Computed values

* Mn5TiV4 in P4/mmm: DFT (r2SCAN) bulk modulus B_0 71 GPa
* Fe2Pd9Sc in P4/mmm: DFT (r2SCAN) bulk modulus B_0 177 GPa
* Cu6InSc12 in Im-3: DFT (r2SCAN) bulk modulus B_0 77 GPa
* Sm4Co3Ga16 in P4/mmm: DFT (r2SCAN) bulk modulus B_0 94 GPa
* AsHf4P2Sb in P-6m2: DFT (r2SCAN) bulk modulus B_0 137 GPa
* La4Sn8Zn in Pmm2: DFT (r2SCAN) bulk modulus B_0 56 GPa
* AlGaSe4Sr in P4/nbm: r2SCAN+rVV10 bulk modulus B_0 36 GPa
* Hf4IrPt3 in Pmm2: DFT (r2SCAN) bulk modulus B_0 192 GPa